Computed values

With HSE06, we obtain for Re3Se4Te2 (P-3m1) a DOS within ~0.2 eV of E$_{F}$ of 0.470 states/eV per atom.
Calculations on Hf$_{2}$N (dihafnium nitride) (R$\bar{3}$m, no. 166) with HSE06 yield a DOS within ~0.2 eV of E$_{F}$ of 0.599 states/eV per atom and an average electron speed at the Fermi level of 4.582 10⁵ m/s.
Calculations on Ru$_{5}$Ni (P$\bar{6}$m2, no. 187) (+1.2% uniaxial strain parallel to [1$\bar{1}$00]) with PBEsol yield a DOS within ~0.2 eV of E$_{F}$ of 0.962 states/eV per atom, a strain energy of 2.628 meV per atom and a σ$_{uniaxial}$ (tensile > 0) of 5.467 GPa.
With r²SCAN, we obtain for VTiCN (R3m, no. 160) (P = 7.5 GPa) a DOS within ~0.2 eV of E$_{F}$ of 0.397 states/eV per atom and an average electron speed at the Fermi level of 4.501 10⁵ m/s.
With r²SCAN, we obtain for V$_{3}$Ni$_{2}$ (I4/mmm, no. 139) (+1% uniaxial strain parallel to [001]) a DOS within ~0.2 eV of E$_{F}$ of 0.859 states/eV per atom, a strain energy of 1.151 meV per atom and a σ$_{uniaxial}$ (tensile > 0) of 3.083 GPa.
Calculations on Nb$_{3}$Fe (Fm$\bar{3}$m, no. 225) with HSE06 (remark: doubtful: a missing or small moment may come from starting with too little spin, or none) yield a DOS within ~0.2 eV of E$_{F}$ of 0.685 states/eV per atom and an average electron speed at the Fermi level of 4.582 10⁵ m/s.
With LDA (VWN), we obtain for ScIr2Al3 (P6/mmm) a DOS within ~0.2 eV of E$_{F}$ of 0.601 states/eV per atom.
With HSE06, we obtain for Co$_{3}$NiMn$_{4}$ (Im$\bar{3}$m, no. 229) a DOS within ~0.2 eV of E$_{F}$ of 0.718 states/eV per atom, a spin polarization ratio near the Fermi energy of -68.17 % and a largest on-site spin moment of 3.788 Bohr magnetons.
With BEEF-vdW, we obtain for TiPt$_{2}$S$_{2}$Se$_{4}$ (P3m1, no. 156) (P = 2 GPa) a DOS within ~0.2 eV of E$_{F}$ of 0.230 states/eV per atom.
Calculations on TaCo$_{2}$P$_{2}$ (P$\bar{3}$m1, no. 164) (lattice fixed to that of ZrCo$_{2}$P$_{2}$) with r2SCAN+rVV10 yield a DOS within ~0.2 eV of E$_{F}$ of 0.544 states/eV per atom.
With WC, we obtain for MgRh2Ga (Fm-3m) a DOS within ~0.2 eV of E$_{F}$ of 0.299 states/eV per atom and an average electron speed at the Fermi level of 7.590 10⁵ m/s.
With HSE06, we obtain for ScZrSnN (P63mc) a DOS within ~0.2 eV of E$_{F}$ of 0.316 states/eV per atom.
Calculations on Tl4SbAsBi2 (I-4) with WC yield a DOS within ~0.2 eV of E$_{F}$ of 0.178 states/eV per atom.
With PBEsol, we obtain for CdRhNiIn (F$\bar{4}$3m, no. 216) a DOS within ~0.2 eV of E$_{F}$ of 0.607 states/eV per atom and an average electron speed at the Fermi level of 4.582 10⁵ m/s.
With HSE03, we obtain for PbGe (Cm, no. 8) (lattice fixed to that of SnGe) a DOS within ~0.2 eV of E$_{F}$ of 0.292 states/eV per atom.
Calculations on Ca$_{2}$AuZn$_{3}$ (Cm, no. 8) with r2SCAN+SOC yield a DOS within ~0.2 eV of E$_{F}$ of 0.531 states/eV per atom.